Calculated properties

Compound & Case & Theory & Shortest bond of Ta (at its best place at the wall) [Å] & Bader charge of Ta (at its best place at the wall) [e] & Shortest bond of Ta (in its preferred domain) [Å] & Bader charge of Ta (in its preferred domain) [e] \\
\hline
Nb-site Ta at the (11$\bar{2}$0) 180° domain boundary in R3c LiNbO$_{3}$ & the Y wall, charge 0, defect at (0.5, 0.5, 0.5) of the non-polar parent's rhombohedral cell, one defect per 82 Å² of wall & r2SCAN+rVV10 & 1.90 & 3.04 & 1.89 & 3.02 \\
Ta dopant on the Hf site at the 180° (100) domain wall in orthorhombic Pca2_1 HfO$_{2}$ & with the tetragonal pattern kept and the polar layers in register, charge +1, defect at (0, 0, 0) of the non-polar parent's cell, one defect per 51 Å² of wall & r2SCAN+rVV10 & 1.92 & 3.04 & 1.92 & 3.05 \\